zincblende zinc monosulfide (No. 216)
functional: r2SCAN
hole mass in the heaviest direction: 0.757 mₑ
holes' distance to the next band at their edge: 0.00 eV
experiment: hole mass = 0.59 m_e (zincblende, 300 K)

BeCN2 (Pc)
functional: r2SCAN
hole mass in the heaviest direction: 5.65 mₑ
density-of-states mass of the holes: 1.43 mₑ
holes' distance to the next band at their edge: 0.96 eV
holes' least distance to the next band, among the states near their edge: 0.90 eV

rhombohedral Al1 In3 Se4 (No. 160)
functional: r2SCAN+rVV10
hole mass in the heaviest direction: 1.84 mₑ
holes' distance to the next band at their edge: 1.27 eV
electrons' least distance to the next band, among the states near their edge: 0.26 eV
holes' least distance to the next band, among the states near their edge: 1.17 eV
mean mass of the heavier carrier: 0.37 mₑ

Ba2ThMn2Sb4 (C2/m)
functional: r2SCAN
hole mass in the heaviest direction: 2.96 mₑ
holes' distance to the next band at their edge: 0.83 eV
electrons' least distance to the next band, among the states near their edge: 0.73 eV
holes' least distance to the next band, among the states near their edge: 0.29 eV

BaIn2Te4 (Cccm)
functional: r2SCAN+rVV10
hole mass in the heaviest direction: 1.15 mₑ
holes' distance to the next band at their edge: 0.02 eV
electrons' least distance to the next band, among the states near their edge: 0.92 eV
holes' least distance to the next band, among the states near their edge: 0.00 eV

HgMnS2 (P-4m2)
functional: r2SCAN+rVV10
hole mass in the heaviest direction: 3.10 mₑ
holes' distance to the next band at their edge: 0.27 eV
electrons' least distance to the next band, among the states near their edge: 1.58 eV
holes' least distance to the next band, among the states near their edge: 0.08 eV

Ac2O2Te (I4/mmm)
functional: r2SCAN+rVV10
hole mass in the heaviest direction: 2.76 mₑ
holes' distance to the next band at their edge: 0.83 eV
electrons' least distance to the next band, among the states near their edge: 0.40 eV
holes' least distance to the next band, among the states near their edge: 0.00 eV
distance from the electrons' edge to the other spin's: 0.00 eV
distance from the holes' edge to the other spin's: 0.00 eV

rhombohedral Li2 Mg4 O5 (No. 166)
functional: a calculation of effective masses (r2SCAN on HSE06's structure, without spin-orbit coupling)
remark: or more
hole mass in the heaviest direction: 50 mₑ

trigonal K2 Lu1 S4 Sc1 (No. 164)
functional: a calculation of effective masses (r2SCAN on HSE06's structure, without spin-orbit coupling)
remark: or more
hole mass in the heaviest direction: 50 mₑ

cubic Ge1 Pt1 Se1 (No. 198)
functional: r2SCAN+rVV10
hole mass in the heaviest direction: 0.30 mₑ
holes' distance to the next band at their edge: 0.64 eV
electrons' least distance to the next band, among the states near their edge: 0.00 eV
holes' least distance to the next band, among the states near their edge: 0.30 eV
distance from the electrons' edge to the other spin's: 0.00 eV
distance from the holes' edge to the other spin's: 0.00 eV

InBN2 (R-3m)
functional: r2SCAN
hole mass in the heaviest direction: 1.028 mₑ
holes' distance to the next band at their edge: 2.90 eV

rhombohedral octalithium stannate (No. 148)
functional: r2SCAN
hole mass in the heaviest direction: 6.00 mₑ
holes' distance to the next band at their edge: 0.22 eV
electrons' least distance to the next band, among the states near their edge: 3.50 eV
holes' least distance to the next band, among the states near their edge: 0.00 eV

orthorhombic Cl1 In1 S1 (No. 59)
functional: r2SCAN+rVV10
remark: or more
hole mass in the heaviest direction: 50 mₑ

hexagonal zinc thioindate (No. 156)
functional: r2SCAN+rVV10
remark: or more
hole mass in the heaviest direction: 50 mₑ

orthorhombic indium oxide iodide (No. 29)
functional: r2SCAN
hole mass in the heaviest direction: 17.35 mₑ
holes' distance to the next band at their edge: 0.30 eV
electrons' least distance to the next band, among the states near their edge: 1.87 eV
holes' least distance to the next band, among the states near their edge: 0.20 eV
distance from the electrons' edge to the other spin's: 0.00 eV
distance from the holes' edge to the other spin's: 0.00 eV

monoclinic Ca1 I2 S3 Sb2 (No. 12)
functional: r2SCAN+rVV10
hole mass in the heaviest direction: 16 mₑ
holes' distance to the next band at their edge: 0.08 eV
electrons' least distance to the next band, among the states near their edge: 0.40 eV
holes' least distance to the next band, among the states near their edge: 0.00 eV
mean hole mass within the layers: 1.98 mₑ